Computed values

Q: What does r2SCAN+rVV10 give for hexagonal lithium phosphate (Li3PO4) [P63mc]?
A: The net moment is 0.00 μB per atom.

Q: What does r²SCAN give for L12 TiPd3?
A: The net moment is 0.00 μB per atom.

Q: What does r²SCAN give for tetragonal BaRh2Ge2 [I4/mmm]?
A: The net moment is 0.00 μB per atom.

Task: estimate the r2SCAN+rVV10 result for tetragonal Sr2RuSi [P4/nmm].
Answer: net moment 0.00 μB per atom